Computed values

* Ba₂MgSeO₆ [Fm3̄m], (110) slab, 11.2 Å film: HSE06 hybrid DFT calculated band gap 2.71 eV